Compound	Space group	Functional	Result
Ca3In2Si3O12	Ia-3d	HSE	calculated bandgap energy 5.66 eV
europium uranium fluoride Eu2UF8	I4/mmm	r2SCAN+U	ε2 at 3 eV excluding the intraband (Drude) term 0.09; ε2 at 5 eV excluding the intraband (Drude) term 0.44
intermetallic Sc4Rh2PdGa	R-3m	r²SCAN	principal EFG component Vzz at the Rh site -0.33 ×10²¹ V/m²; ηQ(Rh) 0.00; principal EFG component Vzz at the Pd site -0.35 ×10²¹ V/m²; ηQ(Pd) 0.00; magnitude of the Pd quadrupole coupling constant 5.59 MHz; maximum palladium nuclear quadrupole resonance (NQR) frequency 1.68 MHz
lanthanum yttrium tantalum nitride La3Y2TaN6	C2/m	r²SCAN	unscreened free-carrier plasma energy ħω_p 4.09 eV; minimum unscreened plasma energy over polarizations 4.00 eV; energy of the lowest-lying plasmon 12.98 eV; solar energy absorption of an opaque layer 60 %; fraction of daylight transmitted by a 10-nm-thick film 70 %; hyperbolic bandwidth 0.00 eV